First-principles data

m-HfO2, hafnium-site cobalt (Co_Hf), net spin 3 μB at charge +2 and 2 μB at charge +1, in a metastable form at charge +1 by DD-r2SCAN (remark: the same atoms are lower as another defect; the spin is unsure; a real capture probably passes through an excited state; the host also self-traps holes; such barriers missed their lab check, and real ones can be far lower) -> Eb,p (classical, CC diagram, q = +1 before capture) 0.01 eV, non-radiative hole-capture barrier by Marcus theory, starting from charge state +1 0.00 eV